Crystal  Case  Method  Remark  Result
free pair of neutral nitrogen and antimony atoms  lowest electronic state found, relative to the separate atoms  scalar-relativistic LDA  not checked against measurements  interatomic potential at 0.15 Å 11621.4 eV; interatomic potential at 0.2 Å 6741.2 eV; interatomic potential at 0.25 Å 4174.9 eV; interatomic potential at 0.3 Å 2737.5 eV; interatomic potential at 0.35 Å 1895.0 eV; interatomic potential at 0.4 Å 1368.0 eV
free pair of neutral rubidium and cesium atoms  lowest electronic state found, relative to the separate atoms  scalar-relativistic LDA  not checked against measurements  interatomic potential at 3.75 Å -0.513 eV
free pair of neutral gallium and molybdenum atoms  lowest electronic state found, relative to the separate atoms  scalar-relativistic ωB97M-V  not checked against measurements  interatomic potential at 1.3 Å 39.27 eV; interatomic potential at 1.4 Å 25.40 eV; interatomic potential at 1.5 Å 16.22 eV; interatomic potential at 1.6 Å 10.21 eV; interatomic potential at 1.8 Å 3.748 eV; interatomic potential at 2 Å 1.093 eV
free pair of neutral aluminum and iron atoms  lowest electronic state found, relative to the separate atoms  scalar-relativistic PBE0  not checked against measurements  interatomic potential at 0.45 Å 926.2 eV; interatomic potential at 0.5 Å 682.7 eV; interatomic potential at 0.6 Å 397.3 eV; interatomic potential at 0.7 Å 245.9 eV; interatomic potential at 0.8 Å 152.0 eV; interatomic potential at 0.9 Å 92.04 eV
isolated neutral Tc–Tc atom pair  lowest electronic state found, relative to the separate atoms  scalar-relativistic r2SCAN  not checked against measurements  interatomic potential at 0.3 Å 10920.6 eV; interatomic potential at 0.35 Å 7470.9 eV; interatomic potential at 0.4 Å 5238.8 eV; interatomic potential at 0.45 Å 3679.7 eV; interatomic potential at 0.5 Å 2667.6 eV; interatomic potential at 0.6 Å 1511.8 eV
free pair of neutral hydrogen and bismuth atoms  lowest electronic state found, relative to the separate atoms  scalar-relativistic CCSD(T)  not checked against measurements  interatomic potential at 0.3 Å 568.2 eV; interatomic potential at 0.35 Å 395.1 eV; interatomic potential at 0.4 Å 281.5 eV; interatomic potential at 0.45 Å 204.6 eV
an isolated pair of neutral Ne and Sb atoms  lowest electronic state found, relative to the separate atoms  scalar-relativistic ωB97M-V  not checked against measurements  interatomic potential at 0.2 Å 9261.8 eV; interatomic potential at 0.25 Å 5701.3 eV; interatomic potential at 0.3 Å 3763.5 eV; interatomic potential at 0.35 Å 2626.3 eV; interatomic potential at 0.4 Å 1883.6 eV; interatomic potential at 0.45 Å 1363.6 eV
an isolated pair of neutral O and Ge atoms  lowest electronic state found, relative to the separate atoms  scalar-relativistic Hartree-Fock  not checked against measurements  interatomic potential at 0.15 Å 8668.1 eV; interatomic potential at 0.2 Å 4936.6 eV; interatomic potential at 0.25 Å 3124.9 eV; interatomic potential at 0.3 Å 2120.2 eV; interatomic potential at 0.35 Å 1435.0 eV; interatomic potential at 0.4 Å 991.5 eV